Simulation summary

Calculations on phosphorus replacing aluminum at a Σ9 (221)/[1-10] symmetrical tilt grain boundary in NiAl with the CsCl structure (1.35 solute atoms per nm²) with r2SCAN meta-GGA (remark: a lower structure may exist) yield a min. P-Ni interatomic distance, d_min of 2.20 angstrom, a min. P-Al interatomic distance, d_min of 2.55 angstrom, a Q_Bader of solute P of -0.85 e and a GB expansion along the plane normal, referenced to the clean GB of -0.03 angstrom.